compound	case	theory	remark	log10 of the rate constant of crossing the barrier in s⁻¹ (from the adsorbed state, 300 °C)	log10 of the rate constant of crossing the barrier in s⁻¹ (from the adsorbed state, 400 °C)
(101) face of α-cristobalite (SiO2) bearing 4.9 single silanols (≡Si–OH) per square nanometre	reaction O-SiH3* + H2Se → O-SiH2(SeH)* + H2 (co-reactant's ligand exchange; following O-H* + SiH3(NiPr2) → O-SiH3* + HNiPr2; the grafted Si is bonded to one O of the surface), in-plane supercell area of 1.63 nm²	transition-state theory on HSE06-D3(BJ)//r2SCAN+rVV10 with a CCSD(T) cluster correction	r2SCAN+rVV10 missed its lab check on barriers	-6.5	-4.0